DFT-PBEsol run on h-BN-type MgO, at 8 GPa finished: frequency of the lowest Γ-point optical mode (negative values denote imaginary frequencies) = 294.9 cm⁻¹
PET-OMAD-S+D3(BJ) (machine-learned potential) run on Ga2AlAs3 (Imm2, orthorhombic) finished: frequency of the lowest Γ-point optical mode (negative values denote imaginary frequencies) = 69.23 cm⁻¹
SevenNet-l3i5+D3(BJ) (machine-learned potential) run on half-Heusler ScPdSb, +1.5% biaxial strain in the (110) plane finished: frequency of the lowest Γ-point optical mode (negative values denote imaginary frequencies) = 164.8 cm⁻¹
rev-vdW-DF2 run on MoSeTe (P-6m2), -1% biaxial strain in the (0001) plane finished: frequency of the lowest Γ-point optical mode (negative values denote imaginary frequencies) = 26.79 cm⁻¹
DFT (LDA) run on purple plague (AuAl2) (Fm-3m, cubic) finished: frequency of the lowest Γ-point optical mode (negative values denote imaginary frequencies) = 235.1 cm⁻¹
DFT (LDA) run on wurtzite HgTe, -1.5% biaxial strain in the (11-20) plane finished: frequency of the lowest Γ-point optical mode (negative values denote imaginary frequencies) = 16.70 cm⁻¹
GFN1-xTB (tight binding) run on GaN, -1% biaxial strain in the (0001) plane finished: frequency of the lowest Γ-point optical mode (negative values denote imaginary frequencies) = 97.66 cm⁻¹
DFT-PBE run on Al2AsP (P-4m2) finished: frequency of the lowest Γ-point optical mode (negative values denote imaginary frequencies) = 120.9 cm⁻¹, direction-averaged optical dielectric constant = 8.798
DFT-PBEsol run on SnSi3 (P-4m2, tetragonal), on the lattice of Si3Ge finished: frequency of the lowest Γ-point optical mode (negative values denote imaginary frequencies) = 21.87 cm⁻¹
DFT-PBE run on BaTiO3 (Amm2), +2% uniaxial strain along [010] finished: frequency of the lowest Γ-point optical mode (negative values denote imaginary frequencies) = 131.8 cm⁻¹, direction-averaged optical dielectric constant = 5.377, directionally averaged long-wavelength refractive index = 2.319 [measured: unstrained BaTiO3 (P4mm): electronic permittivity 5.8 (square of refractive index); unstrained BaTiO3 (orthorhombic, Amm2): refractive index 2.395 (at 589 nm, least principal value)]
PET-OMAD-S (machine-learned potential) run on GaAl2As2Bi (P3m1, trigonal) finished: frequency of the lowest Γ-point optical mode (negative values denote imaginary frequencies) = 39.63 cm⁻¹
DFT (LDA) run on NiCu2 (Fm-3m, cubic) (remark: doubtful: differences from other cells or methods may come from unequal k-meshes, smearings or other settings) finished: frequency of the lowest Γ-point optical mode (negative values denote imaginary frequencies) = 204.9 cm⁻¹
PBE+D3(BJ) run on MoSSe (P-6m2, hexagonal) finished: frequency of the lowest Γ-point optical mode (negative values denote imaginary frequencies) = 33.40 cm⁻¹
PET-MAD-S 1.6 (machine-learned potential) run on SnSiGe2 (I-42d, tetragonal) finished: frequency of the lowest Γ-point optical mode (negative values denote imaginary frequencies) = 72.82 cm⁻¹
PET-OMat-S (machine-learned potential) run on Hf2Si4CGe5 (P3m1, trigonal) finished: frequency of the lowest Γ-point optical mode (negative values denote imaginary frequencies) = 14.92 cm⁻¹
DFT-PBEsol run on cubic ZrO2 (Fm-3m, cubic) finished: frequency of the lowest Γ-point optical mode (negative values denote imaginary frequencies) = 247.6 cm⁻¹
PBE+D4 run on trigonal Te (P3121), at 1.5 GPa finished: frequency of the lowest Γ-point optical mode (negative values denote imaginary frequencies) = 82.23 cm⁻¹
PET-OMat-S (machine-learned potential) run on YPtBi (F-43m) finished: frequency of the lowest Γ-point optical mode (negative values denote imaginary frequencies) = 108.1 cm⁻¹
DFT-PBE run on SiO2 (Imma, orthorhombic), +1.6% biaxial strain in the (100) plane, other dimensions held finished: frequency of the lowest Γ-point optical mode (negative values denote imaginary frequencies) = 66.13 cm⁻¹
PET-OMAD-S (machine-learned potential) run on In2AlPSb2 (Cm) finished: frequency of the lowest Γ-point optical mode (negative values denote imaginary frequencies) = 27.93 cm⁻¹
DFT-PBEsol run on Mg2SO (P4/mmm, tetragonal), +0.5% biaxial strain in the (001) plane finished: frequency of the lowest Γ-point optical mode (negative values denote imaginary frequencies) = -192.1 cm⁻¹, direction-averaged optical dielectric constant = 4.577
GFN1-xTB (tight binding) run on SnGe (P6_3mc, hexagonal), -1.2% uniaxial strain along [0001] finished: frequency of the lowest Γ-point optical mode (negative values denote imaginary frequencies) = 24.81 cm⁻¹
DFT-PBEsol run on Cd4S3Se (P3m1) finished: frequency of the lowest Γ-point optical mode (negative values denote imaginary frequencies) = 19.00 cm⁻¹
DFT-PBEsol run on WAl (Cmmm, orthorhombic) finished: frequency of the lowest Γ-point optical mode (negative values denote imaginary frequencies) = 42.31 cm⁻¹
MACE-MPA-0 (machine-learned potential) run on SrAl2SnO6 (Imm2, orthorhombic) finished: frequency of the lowest Γ-point optical mode (negative values denote imaginary frequencies) = -111.4 cm⁻¹
DFT-PBEsol run on RuNiAl2 (P4/mmm, tetragonal), +3% shear strain between [100] and [001] finished: frequency of the lowest Γ-point optical mode (negative values denote imaginary frequencies) = 165.1 cm⁻¹
SevenNet-0 (machine-learned potential) run on NbSiC2 (P6_3mc, hexagonal) finished: frequency of the lowest Γ-point optical mode (negative values denote imaginary frequencies) = 70.12 cm⁻¹
DFT-PBE run on HfSi (Cmmm, orthorhombic), on the lattice of TiSi finished: frequency of the lowest Γ-point optical mode (negative values denote imaginary frequencies) = 151.7 cm⁻¹
DFT-PBEsol run on Hf3NbC4 (Pm-3m) finished: frequency of the lowest Γ-point optical mode (negative values denote imaginary frequencies) = 159.9 cm⁻¹
PBEsol+D3 run on PbHgSe2, 2D sheet, +1.5% biaxial strain in its plane finished: frequency of the lowest Γ-point optical mode (negative values denote imaginary frequencies) = 11.95 cm⁻¹
MACE-MPA-0 (machine-learned potential) run on AuPb2Sn2 (Ccc2, orthorhombic) finished: frequency of the lowest Γ-point optical mode (negative values denote imaginary frequencies) = 14.73 cm⁻¹
DFT-PBE run on HgCd2S2Se (P3m1, trigonal) finished: frequency of the lowest Γ-point optical mode (negative values denote imaginary frequencies) = 21.37 cm⁻¹